Task: estimate the rev-vdW-DF2 result for Sn4SSe3 (Pm).
Answer: minimum distance from Sn to its nearest neighbors 2.638 Å and maximum distance from Sn to its first-shell neighbors 2.820 Å

Q: What does PBEsol give for AgCu5Sn2 (Pm, no. 6)?
A: The minimum distance from Sn to its nearest neighbors is 2.666 Å and the maximum distance from Sn to its first-shell neighbors is 2.961 Å.

Task: estimate the PBE result for Ga2Al2SnO8 (C2/m, no. 12).
Answer: minimum distance from Sn to its nearest neighbors 2.055 Å and maximum distance from Sn to its first-shell neighbors 2.090 Å

Q: What does PBEsol give for MnSnTa2O8 (C2/m)?
A: The minimum distance from Sn to its nearest neighbors is 2.028 Å and the maximum distance from Sn to its first-shell neighbors is 2.077 Å.

Task: estimate the PBE result for Zn2PbSn (Pm).
Answer: minimum distance from Sn to its nearest neighbors 2.984 Å and maximum distance from Sn to its first-shell neighbors 3.133 Å

Q: What does PBEsol give for SnSiO4 (P2_1/c, no. 14)?
A: The minimum distance from Sn to its nearest neighbors is 2.025 Å and the maximum distance from Sn to its first-shell neighbors is 2.090 Å.

Task: estimate the PBEsol result for Ni4AgCuSn2 (Pm).
Answer: minimum distance from Sn to its nearest neighbors 2.574 Å and maximum distance from Sn to its first-shell neighbors 2.782 Å

Q: What does PBE+D3(BJ) give for HfSnSe4 (C2/m)?
A: The minimum distance from Sn to its nearest neighbors is 2.697 Å and the maximum distance from Sn to its first-shell neighbors is 2.791 Å.

Task: estimate the PBEsol result for K2BaSnO4 (C2/m, no. 12).
Answer: minimum distance from Sn to its nearest neighbors 2.057 Å and maximum distance from Sn to its first-shell neighbors 2.229 Å

Q: What does PBEsol give for Sn3Ge3N8 (Pm, no. 6)?
A: The minimum distance from Sn to its nearest neighbors is 1.994 Å and the maximum distance from Sn to its first-shell neighbors is 2.084 Å.

Q: What does PBE+D3(BJ) give for TiSn3S8 (Pm, no. 6)?
A: The minimum distance from Sn to its nearest neighbors is 2.540 Å and the maximum distance from Sn to its first-shell neighbors is 2.663 Å.

Q: What does PBEsol give for GeSn2N4 (Pm, no. 6)?
A: The minimum distance from Sn to its nearest neighbors is 2.007 Å and the maximum distance from Sn to its first-shell neighbors is 2.115 Å.